DFT results

bare Mo(110), surface Mo atom (bonded to 10 Mo, and to N of the adsorbate; 0.1 Å above the adsorbate-free surface's top heavy atom; one of 2 alike) beside reacted Sn(NMe2)4 (split into C4H12N2Sn (on Mo) and 2 × C2H6N (on Mo)), coverage 0.89 per nm² by r2SCAN on r2SCAN+rVV10 geometries (remark: other products may be lower) => initial-state Bader charge of Mo (no core hole) 0.27 e, q_Bader(Mo) with the core hole (hole charge included) -0.19 e